Calculated properties

| crystal | symmetry | method | result |
|---|---|---|---|
| wolframite-type magnesium molybdate | P2/c | r²SCAN+U | net magnetic moment μ 0.00 Bohr magnetons per atom |
| intermetallic RbSrBi | Pnma | r2SCAN meta-GGA | ΔHf -0.88 eV atom⁻¹ |
| TaVRu2 | Fm-3m | r2SCAN meta-GGA | maximum atomic magnetic moment μ_max 1.57 μ_B; saturation magnetisation μ_0M_s 0.00 T; magnitude of the spin polarization at the Fermi level 0.0 %; magnetic energy difference ΔE = E_other − EFM (lowest-energy other order) -122 meV per magnetic atom |
| K3SbO4 | P2/c | DFT (PBE) | D_calc 3.70 g cm⁻³; ΔE vs. competing phases 55 meV per atom; crystal binding energy relative to isolated atoms 3.73 eV atom⁻¹ |
| rubidium cobalt vanadium chloride (Rb2CoVCl6) | Pnnm | r2SCAN meta-GGA | average volume per atom 25.2 Å³ per atom |
| intermetallic KBi | P21/c | r²SCAN+rVV10 | ΔHf -0.48 eV atom⁻¹ |
| rubidium platinum sulfide (Rb2PtS2) | Immm | DD-r²SCANH with spin-orbit coupling | calculated VBM–CBM gap 2.97 eV |
| Ba2SrHf2SnO9 | P-3m1 | DD-r²SCANH with spin-orbit coupling | calculated VBM–CBM gap 7.00 eV |